Simulation summary

When AlGeSiO6 [P2] (+0.8% biaxial strain in the (001) plane) is calculated with DFT (LDA), the average DOS within approximately ±0.2 eV of the Fermi level is 0.745 states/eV per atom, the strain energy is 0.573 meV per atom and the mean in-plane stress (negative in compression) is 0.803 GPa.
We ran DFT (PBE) on LiAuB2C2 [P-3m1] and found that its average DOS within approximately ±0.2 eV of the Fermi level is 0.251 states/eV per atom.
When Nb2Zr2TiN5 [R-3m] (on the lattice of Hf2Zr2TiN5) is calculated with rev-vdW-DF2 (remark: doubtful: the k-mesh, or the interpolation on it, may be too coarse), the average DOS within approximately ±0.2 eV of the Fermi level is 0.389 states/eV per atom.
When MgTiH3 [Cmcm] is calculated with DFT (PBEsol), the average DOS within approximately ±0.2 eV of the Fermi level is 0.336 states/eV per atom.
When RhO2 [P4_2/mnm] is calculated with DFT (PBEsol), the average DOS within approximately ±0.2 eV of the Fermi level is 0.611 states/eV per atom.
When trigonal GeSb2Te4 is calculated with optB88-vdW, the average DOS within approximately ±0.2 eV of the Fermi level is 0.297 states/eV per atom.
We ran DFT (LDA) on TaSi4C5 [R3m] and found that its average DOS within approximately ±0.2 eV of the Fermi level is 0.285 states/eV per atom.
When ZrWN2 [P-3m1] is calculated with DFT (PBE), the average DOS within approximately ±0.2 eV of the Fermi level is 0.302 states/eV per atom.